DFT results

clean (110) surface of RuAl, surface Ru atom (bonded to 6 Al and 4 Ru, and to Cl of the adsorbate; level with the adsorbate-free surface's top heavy atom; one of 2 alike) beside reacted MoCl5 (split into Cl4Mo (on Al and Ru) and Cl (on Al and Ru)), surface coverage 1.00 nm⁻²
functional: PBEsol ΔSCF on r2SCAN+rVV10 geometries
remark: its lab check passed, but had no case like this; its calibration, in a metal, may not carry over; other products may be lower
core-level Ru 3d5/2 binding energy (from the Fermi level, calibrated to one measured line): 278.64 eV

hydroxylated monoclinic HfO2(-111) surface (2.3 terminal OH/nm², 2.3 bridging OH/nm²), Ru atom (in C7H9Ru; bonded to 5 C, and to 3 O and Hf of the surface) of the adsorbed product of the step O-H* + Ru(EtCp)2 → O-Ru(EtCp)* + EtCpH, surface coverage 0.76 nm⁻²
functional: HSE06 ΔSCF on r2SCAN+rVV10 geometries
remark: its lab check passed, but had no case like this; its calibration, in a metal, may not carry over; the product may have lower forms; less sure for a transition metal in a compound
core-level Ru 3d5/2 binding energy (from the vacuum level of the adsorbate-free surface, calibrated to one measured line): 285.87 eV

adsorbate-free Ru (0001) facet, surface Ru atom (bonded to 9 Ru, and to In of the adsorbate; level with the adsorbate-free surface's top heavy atom; one of 3 alike) beside reacted InCl3 (split into ClIn (on Ru) and 2 × Cl (on Ru)), surface coverage 0.99 nm⁻²
functional: PBEsol ΔSCF on r2SCAN+rVV10 geometries
remark: its lab check passed, but had no case like this; other products may be lower
core-level Ru 3d5/2 binding energy (from the Fermi level, calibrated to one measured line): 279.63 eV
core-level Ru 3d5/2 binding-energy shift (relative to the substrate's own line): -0.36 eV

bare Pt(111), Ru atom (in C5H5Ru; bonded to 5 C, and to 4 Pt of the surface) of the adsorbed product of the step RuCp2 → Ru(C5H5)* + C5H5*, coverage 0.94 per nm²
functional: PBEsol ΔSCF on r2SCAN+rVV10 geometries
remark: its lab check passed, but had no case like this; the program warned about the relaxation's electronic state; its calibration, in a metal, may not carry over; the product may have lower forms; less sure for a transition metal in a compound
core-level Ru 3d5/2 binding energy (from the Fermi level, calibrated to one measured line): 279.65 eV